{"formula": "Cu6 I13 O4 Rb3 Y4", "sg": "Pmma, #51", "xc": "r2SCAN", "shear elastic modulus [GPa]": 10, "E-modulus [GPa]": 25}
{"formula": "LiSr3VO6", "sg": "R-3c", "xc": "PBEsol", "shear elastic modulus [GPa]": 57, "E-modulus [GPa]": 145}
{"formula": "Al1 Ba1 Ga26 Nb1 O5 Ti8", "sg": "I4mm, #107", "xc": "r2SCAN", "shear elastic modulus [GPa]": 85, "E-modulus [GPa]": 207}
{"formula": "Ga1 Ge1 Na1 O4", "sg": "R3, #146", "xc": "r2SCAN", "shear elastic modulus [GPa]": 26, "E-modulus [GPa]": 68}
{"formula": "ferrotapiolite (iron(II) tantalate)", "xc": "r²SCAN+U", "shear elastic modulus [GPa]": 88, "E-modulus [GPa]": 231}
{"formula": "Nd4Te3 (neodymium telluride)", "sg": "I-43d, #220", "xc": "r²SCAN+rVV10", "shear elastic modulus [GPa]": 37, "E-modulus [GPa]": 95}
{"formula": "intermetallic TiRh3Ga2", "sg": "Cmme, #67", "xc": "r2SCAN", "shear elastic modulus [GPa]": 90, "E-modulus [GPa]": 238}
{"formula": "Ta15C13 (tantalum carbide)", "sg": "Immm, #71", "xc": "PBEsol", "shear elastic modulus [GPa]": 199, "E-modulus [GPa]": 495}
{"formula": "Ni7O8", "sg": "Fm-3m", "xc": "r²SCAN+U", "shear elastic modulus [GPa]": 99, "E-modulus [GPa]": 252}
{"formula": "Ni3GaSb (nickel gallium antimonide)", "sg": "P-6m2, #187", "xc": "r2SCAN", "shear elastic modulus [GPa]": 70, "E-modulus [GPa]": 183}
{"formula": "As3 In1 O9", "sg": "P-1, #2", "xc": "r2SCAN", "shear elastic modulus [GPa]": 19, "E-modulus [GPa]": 42}
{"formula": "Ag4 Cd2 Pb1 S8 Sn1", "sg": "P-4, #81", "xc": "r²SCAN+rVV10", "shear elastic modulus [GPa]": 12, "E-modulus [GPa]": 33}
{"formula": "Ti2InSnC", "sg": "R3m", "xc": "r2SCAN", "shear elastic modulus [GPa]": 74.1, "E-modulus [GPa]": 183}
{"formula": "Li5ScS4 (lithium scandium sulfide)", "sg": "Pmmn, #59", "xc": "r2SCAN", "shear elastic modulus [GPa]": 19, "E-modulus [GPa]": 49}
{"formula": "B8 Ba23 O24 P8 Pb1", "sg": "P3m1, #156", "xc": "r2SCAN", "shear elastic modulus [GPa]": 28, "E-modulus [GPa]": 71}
{"formula": "C1 N2 Os1 Re6", "sg": "P-6m2, #187", "xc": "r2SCAN", "shear elastic modulus [GPa]": 232, "E-modulus [GPa]": 588}